DFT results

Task: estimate the DFT-r2SCAN result for Tc_i in silicon (Si) (total magnetization (μB): 1 for q = 0, 2 for q = -1) (remark: such barriers missed their lab check, and real ones can be far lower).
Answer: classical capture barrier from the configuration-coordinate curves (electron capture at charge 0) 0.22 eV and Marcus capture barrier (electron capture at charge 0) 0.19 eV